Ni5Gd (No. 191) (+3% axial strain along [11-20] at fixed cross-section) was studied in PBEsol, where its nearest-neighbor distance averaged over all atoms equals 2.467 Å, its shortest bond length from Ni to its first coordination sphere equals 2.392 Å and its longest Ni bond length in the first coordination shell equals 2.485 Å.

GeSi5 (No. 44) (uniaxial strain ε = +2% along [001]) was studied in CHGNet 0.3.0 (machine-learned potential), where its E_strain equals 1.222 meV per atom and its uniaxial stress σ (positive in tension) equals 0.920 GPa.

NiRuVSi (No. 119) (under an applied pressure of 16 GPa) was studied in PBE, where its magnetic moment per atom equals 0.3 μB/atom.

rock-salt KF was studied in SCAN, where its calculated bandgap energy equals 6.9 eV. When it is measured, the band gap is 11.0 eV (NaCl structure, approximate value).